HSE12 gives a neutral La-site vacancy (VLa) in MgLa<sub>3</sub>O (space group Pm-3m, #221) (40-atom cell) an electronic density of states near the Fermi level (within about 0.4 eV) of 0.642 states/eV per atom.
DFT (LDA) gives the (100) surface plane of iridium diboride (space group Pmmn, #59) (7.8 Å film) (remark: doubtful: it includes the strain energy of another functional's geometry) a surface energy γ of 2.32 J m⁻².
DFT (r2SCAN) predicts that a neutral Cu-site vacancy (VCu) in Sc<sub>2</sub>Cu<sub>2</sub>Bi (space group P4/mbm, #127) (30-atom cell, from the pure elements) has a defect formation energy of 0.60 eV.
DFT-PBEsol gives Br on the O site (BrO) (4-fold site) in Zr<sub>3</sub>GeO<sub>8</sub> (space group Fmm2, #42) (1 in 16) a M<sub>tot</sub> per cell of 0.999 μ_B and a maximum spin magnetic moment on a single atom of 0.268 μ_B.
PBEsol+D3(BJ) predicts that Te on the I site (TeI) in NaICl<sub>2</sub> (space group R-3m, #166) (1 in 7) has an energy of substitution of 1.50 eV.
MACE-MPA-0+D3(BJ) (machine-learned potential) gives neutral Se on the S site (SeS) (site 3 of 5) in Ga<sub>8</sub>Se<sub>3</sub>S<sub>5</sub> (space group P3m1, #156) (48-atom cell, from the pure elements) a defect formation energy of 0.21 eV.
hybrid DFT (HSE06) predicts that SrCa<sub>5</sub>Zn<sub>6</sub> (space group Cmmm, #65) has a computed E<sub>g</sub> of 0.00 eV.
DFT-PBEsol gives AuInTe<sub>2</sub> (space group P2<sub>1</sub>, #4) a smallest interatomic separation of 2.630 Å.